Calculated properties

MgZn₂Te₃ [I4̄m2], neutral fluorine in an interstitial position, 30-atom cell, from the pure elements by DFT (r2SCAN) → E_form -2.86 eV